crystal	space group	theory	result	measured
Rb$_{2}$CoPdCl$_{6}$	Fm-3m	r2SCAN+U+rVV10	density ρ 3.81 g/cm³; decomposition energy (negative if stable) 34 meV/atom	-
half-Heusler LiInSn	F-43m	DFT-PBE	density ρ 5.08 g/cm³; decomposition energy (negative if stable) -1 meV/atom; cohesive energy (E$_{coh}$) 2.59 eV per atom; density of states at the Fermi energy 0.07 per eV per atom	-
Mg2MnO4	Cmmm	r2SCAN+U	density ρ 3.86 g/cm³	Mg2MnO4 (Fd-3m): density 3630 kg/m³
9R-barium ruthenium trioxide	R-3m	DFT-r2SCAN	density ρ 6.88 g/cm³; decomposition energy (negative if stable) -23 meV/atom; cohesive energy (E$_{coh}$) 5.41 eV per atom	-
Be$_{3}$BN$_{3}$	P6$_{3}$/mmc	DFT-r2SCAN	density ρ 2.48 g/cm³; decomposition energy (negative if stable) 178 meV/atom; cohesive energy (E$_{coh}$) 5.65 eV per atom	-
K$_{2}$LiP	P6$_{3}$/mmc	LAK	density ρ 1.78 g/cm³	-
V$_{2}$ReN$_{2}$	I4/mmm	DFT-r2SCAN	density ρ 10.69 g/cm³; decomposition energy (negative if stable) 156 meV/atom; cohesive energy (E$_{coh}$) 6.22 eV per atom; density of states at the Fermi energy 0.42 per eV per atom	-
NaSi2O4(OH)·H2O	Fdd2	DFT-r2SCAN	density ρ 2.29 g/cm³; decomposition energy (negative if stable) -7 meV/atom; cohesive energy (E$_{coh}$) 5.05 eV per atom	density 2.26 g/cm³ (grumantite, X-ray density from cell)
CaRh2Si2	I4/mmm	DFT-r2SCAN	density ρ 6.04 g/cm³; decomposition energy (negative if stable) -115 meV/atom; cohesive energy (E$_{coh}$) 5.51 eV per atom; density of states at the Fermi energy 0.28 per eV per atom	-
Cu$_{2}$ZnO$_{4}$	P2/c	DFT-r2SCAN	density ρ 5.50 g/cm³; decomposition energy (negative if stable) 126 meV/atom; cohesive energy (E$_{coh}$) 3.75 eV per atom	-
Cs$_{3}$NiO$_{2}$(O$_{2}$)$_{2}$	C2/m	r2SCAN+U	density ρ 3.95 g/cm³; decomposition energy (negative if stable) 15 meV/atom	-
BaIr$_{6}$P$_{2}$	P4/mmm	DFT-r2SCAN	density ρ 14.43 g/cm³; cohesive energy (E$_{coh}$) 6.21 eV per atom; density of states at the Fermi energy 0.77 per eV per atom	-
Cs$_{3}$NiO$_{4}$	P2$_{1}$/m	DFT-r2SCAN	density ρ 4.69 g/cm³; decomposition energy (negative if stable) 57 meV/atom; cohesive energy (E$_{coh}$) 3.44 eV per atom	-
rorisite (CaClF)	P4/nmm	r2SCAN+rVV10	density ρ 3.12 g/cm³; decomposition energy (negative if stable) -44 meV/atom; cohesive energy (E$_{coh}$) 5.05 eV per atom	-
Li$_{4}$Ti$_{3}$O$_{8}$	C2	DFT-r2SCAN	density ρ 3.52 g/cm³; decomposition energy (negative if stable) 41 meV/atom	-
KNi$_{2}$Sn$_{2}$	I4/mmm	DFT-r2SCAN	density ρ 5.71 g/cm³; decomposition energy (negative if stable) 201 meV/atom; cohesive energy (E$_{coh}$) 3.39 eV per atom; density of states at the Fermi energy 0.71 per eV per atom	-
sodium tetrahydridogallate	Cmcm	DFT-r2SCAN	density ρ 2.06 g/cm³; cohesive energy (E$_{coh}$) 2.37 eV per atom	-
Cs2PtSe4	C2/m	r2SCAN+rVV10	density ρ 5.66 g/cm³; decomposition energy (negative if stable) 18 meV/atom; cohesive energy (E$_{coh}$) 3.50 eV per atom	-
AgCu$_{2}$TaSe$_{4}$	P-42m	r2SCAN+rVV10	density ρ 6.28 g/cm³; decomposition energy (negative if stable) 0 meV/atom; cohesive energy (E$_{coh}$) 4.35 eV per atom	-
Fr$_{2}$TaOF$_{5}$	Cm	r2SCAN+rVV10	density ρ 6.93 g/cm³; decomposition energy (negative if stable) -25 meV/atom	-
BaMn$_{2}$AsP	I4mm	DFT-r2SCAN	density ρ 5.25 g/cm³; decomposition energy (negative if stable) 3 meV/atom; cohesive energy (E$_{coh}$) 3.97 eV per atom	-
vanadium dioxide fluoride	Pm	r2SCAN+U+rVV10	density ρ 3.72 g/cm³; decomposition energy (negative if stable) 36 meV/atom	-
NdZn$_{4}$SbAs$_{3}$	R3m	DFT-r2SCAN	density ρ 6.03 g/cm³; density of states at the Fermi energy 0.212 per eV per atom	-
NaGaTe2	I4/mcm, No. 140	r2SCAN+rVV10	density ρ 5.10 g/cm³; decomposition energy (negative if stable) -6 meV/atom; cohesive energy (E$_{coh}$) 3.00 eV per atom	-